DFT results

[r2SCAN+rVV10] free-standing (100) slab of polar orthorhombic (Pca21) HfO2 with 6 cation layers, polar axis c, 1×2 cell, bare, doped with 2 Lu for Hf and 1 O vacancy per 51 Å² cell, dopants in the outermost cation layer (remark: not checked against measurements; the doped film is only metastable): E_sol(Lu), bixbyite Lu2O3 consumed, monoclinic HfO2 released = 0.179 eV per Lu, E_vac offset change vs. undoped film (dopant-side face − far face) = -0.71 eV